* defect chalcopyrite CdAl2Te4 [I-4], neutral Al vacancy (site 1 of 2), 35-atom cell: PBE net μ_spin per cell 1 μB, largest atomic spin magnetic moment 0.193 μB
* Sn₃SSe₅ [P3m1], Sb_Sn (site 3 of 3), sublattice concentration 1/12: PBE+D3(BJ) (remark: doubtful: the moment doesn't fit the electron count, so bands are partly filled on this k-mesh) net μ_spin per cell 0.555 μB, largest atomic spin magnetic moment 0.054 μB
* GeSiO₄ [I-4], Al_Si, +2.25% (001) epitaxial strain, dopant fraction 1/4: PBE+D3 net μ_spin per cell 1 μB, largest atomic spin magnetic moment 0.124 μB
* BC₈, two-dimensional crystal, dopants close together: PBE (remark: doubtful) net μ_spin per cell 0.222 μB, largest atomic spin magnetic moment 0.020 μB
* InGa₃SeS₃ [P3m1], As_Se, sublattice concentration 1/4: r2SCAN+D4 net μ_spin per cell 1 μB, largest atomic spin magnetic moment 0.172 μB
* Cd₆SSe₅ [R3], Sb_Cd (site 1 of 4), sublattice concentration 1/12: PBEsol (remark: doubtful) net μ_spin per cell 0.481 μB, largest atomic spin magnetic moment 0.101 μB
* gallium phosphide [P3m1], Si_P, sublattice concentration 1/18: rSCAN (remark: doubtful) net μ_spin per cell 0.000 μB, largest atomic spin magnetic moment 0.000 μB
* Ga5AlAs6 [R3], neutral As vacancy (site 4 of 4), 48-atom cell: PBE (remark: doubtful) net μ_spin per cell 0.191 μB, largest atomic spin magnetic moment 0.012 μB
* yttrium tantalate [C2/m], Hf_Ta, 25% Hf doping: WC net μ_spin per cell 0.995 μB, largest atomic spin magnetic moment 0.256 μB
* MgZn4O5 [R3m], neutral Zn vacancy (site 1 of 4), 30-atom cell: PBEsol+D3(BJ) (remark: doubtful: the moment doesn't fit the electron count, so bands are partly filled on this k-mesh) net μ_spin per cell 1.893 μB, largest atomic spin magnetic moment 0.382 μB
* BC2N [P2221], neutral N vacancy, under -0.8% of biaxial strain in the (010) plane, 64-atom cell: r²SCAN net μ_spin per cell 1 μB, largest atomic spin magnetic moment 0.230 μB
* α-MgH2 [P42/mnm], Cu substituting for Mg, 1 in 16: PBEsol net μ_spin per cell 1 μB, largest atomic spin magnetic moment 0.345 μB
* Sc₂In₂AlN₅ [R3m], Cd_Al, sublattice concentration 1/4: PBEsol (remark: doubtful) net μ_spin per cell 0.376 μB, largest atomic spin magnetic moment 0.065 μB
* WMo₃S₈ [Pmm2], Sb_S (site 4 of 4), sublattice concentration 1/16: rev-vdW-DF2 (remark: doubtful: the moment doesn't fit the electron count, so bands are partly filled on this k-mesh) net μ_spin per cell 0.864 μB, largest atomic spin magnetic moment 0.106 μB
* InGa3As4 [P-43m], neutral As interstitial, 32-atom cell: r²SCAN net μ_spin per cell 1 μB, largest atomic spin magnetic moment 0.145 μB
* rhombohedral aluminum carbide, P_C (5-fold site), sublattice concentration 1/12: PBE0 (remark: doubtful) net μ_spin per cell 0.500 μB, largest atomic spin magnetic moment 0.015 μB
* HfZr₃O₈ [P1], neutral Va_Zr (site 3 of 3), cell size N_atoms = 36: optB88-vdW net μ_spin per cell 4.001 μB, largest atomic spin magnetic moment 0.599 μB
* rhombohedral lanthanum oxyfluoride, neutral Cuᵢ, cell size N_atoms = 24: PBE+D3 net μ_spin per cell 1 μB, largest atomic spin magnetic moment 0.214 μB
* Zr₃N₂O₃ [Cmc2₁], C_N (4-fold site), 25% C doping: PBE net μ_spin per cell 1 μB, largest atomic spin magnetic moment 0.338 μB
* Cd₃S₂Se [Cm], neutral Va_Cd (site 5 of 6), cell size N_atoms = 36: WC (remark: doubtful: the moment doesn't fit the electron count, so bands are partly filled on this k-mesh) net μ_spin per cell 0.989 μB, largest atomic spin magnetic moment 0.231 μB
* SnSiO4 [Cmmm], B substituting for Si, 1 in 4: PBEsol net μ_spin per cell 1 μB, largest atomic spin magnetic moment 0.294 μB
* aluminum nitride, neutral Va_N, cell size N_atoms = 36: PBEsol (remark: doubtful: the moment doesn't fit the electron count, so bands are partly filled on this k-mesh) net μ_spin per cell 0.675 μB, largest atomic spin magnetic moment 0.032 μB
* GeSi₂N₄ [I-42d], C_N, sublattice concentration 1/16: mBJ net μ_spin per cell 1 μB, largest atomic spin magnetic moment 0.423 μB
* α-silicon nitride [P31c], Bi_Si (site 2 of 2), sublattice concentration 1/12: SCAN (remark: doubtful) net μ_spin per cell 0.996 μB